compound & space group & theory & result & experiment \\
\hline
BBi & F-43m & r2SCAN+rVV10 & density 8.92 g/cm³; energy above competing phases 754 meV/atom; cohesive energy 3.67 eV/atom & - \\
ruthenium arsenide Ru$_3$As$_2$ & #194 & r2SCAN+rVV10 & density 10.40 g/cm³; energy above competing phases 387 meV/atom; cohesive energy 5.13 eV/atom; states at Fermi level 0.73 per eV per atom & - \\
yttrium germanide Y$_7$Ge & #12 & r2SCAN & density 4.60 g/cm³; energy above competing phases 87 meV/atom; cohesive energy 4.31 eV/atom; states at Fermi level 0.60 per eV per atom & - \\
rock-salt CTh & #225 & r2SCAN & density 10.51 g/cm³; energy above competing phases -2 meV/atom; cohesive energy 7.19 eV/atom; states at Fermi level 0.40 per eV per atom & density = 10.67 g/cm³ (NaCl type, x-ray), cohesive energy = 7.35 eV per atom (cubic, atomization energy from thermochemical data at 298 K) \\
Sc-Zr-Ru compound Sc$_2$ZrRu & #123 & r2SCAN & density 5.81 g/cm³; cohesive energy 5.32 eV/atom; states at Fermi level 0.886 per eV per atom & - \\
MoCu3 & P-1 & r2SCAN & density 9.40 g/cm³; energy above competing phases 41 meV/atom; cohesive energy 4.29 eV/atom; states at Fermi level 0.37 per eV per atom & - \\
Pd5C3Bi & C2 & r2SCAN+rVV10 & density 10.30 g/cm³; energy above competing phases 31 meV/atom; cohesive energy 5.43 eV/atom; states at Fermi level 0.39 per eV per atom & - \\
yttrium rhodium tungsten oxide YRhWO$_6$ & #14 & r2SCAN & density 7.39 g/cm³; energy above competing phases 3 meV/atom; cohesive energy 6.27 eV/atom & - \\
cesium potassium scandium fluoride Cs$_2$KScF$_6$ & #225 & r2SCAN & density 3.99 g/cm³; energy above competing phases -42 meV/atom; cohesive energy 4.75 eV/atom & - \\
niobium germanide NbGe$_5$ & #2 & r2SCAN & density 6.18 g/cm³; energy above competing phases 112 meV/atom; cohesive energy 4.36 eV/atom; states at Fermi level 0.16 per eV per atom & - \\
bismuth scandium telluride BiScTe$_3$ & #166 & r2SCAN+rVV10 & density 6.46 g/cm³; cohesive energy 3.67 eV/atom & - \\
F$_2$NRu & #9 & r2SCAN+rVV10 & density 5.32 g/cm³; energy above competing phases 105 meV/atom; cohesive energy 4.47 eV/atom; states at Fermi level 0.22 per eV per atom & - \\
lanthanum yttrium germanide La$_5$YGe$_4$ & #146 & r2SCAN & density 5.98 g/cm³; energy above competing phases 37 meV/atom; cohesive energy 4.81 eV/atom; states at Fermi level 0.51 per eV per atom & - \\
niobium gallium boride NbGa$_3$B$_2$ & #25 & r2SCAN & density 6.15 g/cm³; energy above competing phases 55 meV/atom; cohesive energy 4.88 eV/atom; states at Fermi level 0.28 per eV per atom & - \\
HfK$_5$NO$_3$ & #61 & r2SCAN & density 3.41 g/cm³; energy above competing phases 109 meV/atom; cohesive energy 3.96 eV/atom & - \\
Al$_{3}$BiO$_{6}$ & P$\bar{3}$ & r2SCAN+rVV10 & density 5.65 g/cm³; energy above competing phases 75 meV/atom; cohesive energy 5.89 eV/atom & - \\
vanadium nickel boride V$_3$Ni$_{20}$B$_6$ & #225 & r2SCAN & density 8.31 g/cm³; energy above competing phases -13 meV/atom; cohesive energy 5.28 eV/atom; states at Fermi level 0.72 per eV per atom & - \\
BN & #26 & r2SCAN & density 2.71 g/cm³; energy above competing phases 128 meV/atom; cohesive energy 6.74 eV/atom & BN (cubic (cBN), F-43m): density = 3.43 g/cm³ (293 K); BN (cubic, F-43m): cohesive energy = 309 kcal/mol (four-coordinate structure) \\
AuBiEuO$_6$Y & #2 & r2SCAN & density 8.42 g/cm³; energy above competing phases 18 meV/atom; cohesive energy 5.07 eV/atom; states at Fermi level 0.28 per eV per atom & - \\
Nb-Mn-Ir compound Nb$_{12}$MnIr$_3$ & #202 & r2SCAN & density 10.64 g/cm³; energy above competing phases 2 meV/atom; cohesive energy 6.73 eV/atom; states at Fermi level 0.62 per eV per atom & - \\
strontium hafnium nitride SrHfN$_2$ & #129 & r2SCAN & density 7.33 g/cm³; cohesive energy 6.05 eV/atom & - \\
dysprosium manganese silicide Dy$_2$MnSi & #51 & r2SCAN & density 7.45 g/cm³; states at Fermi level 0.717 per eV per atom & - \\
yttrium carbide Y$_9$C & #193 & r2SCAN & density 4.37 g/cm³; energy above competing phases 26 meV/atom; cohesive energy 4.57 eV/atom; states at Fermi level 0.54 per eV per atom & - \\
titanium chromium iron nitride Ti$_3$CrFe$_2$N & #227 & r2SCAN & density 6.23 g/cm³; energy above competing phases 81 meV/atom; cohesive energy 5.16 eV/atom; states at Fermi level 0.43 per eV per atom & - \\